Within DFT (r2SCAN), PuMnH8 (space group Fm-3m) is found to have a net magnetic moment μ of 0.47 μB/atom.